DFT results

Task: estimate the PBEsol result for titanium copper oxide (Ti3Cu2O) (space group P4_132).
Answer: bulk modulus B 177 GPa